lanthanum bismuth telluride LaBiTe (P4/nmm) | r2SCAN+rVV10 | density 8.09 g/cm³ | energy above competing phases -93 meV/atom | cohesive energy 4.53 eV/atom | states at Fermi level 0.14 per eV per atom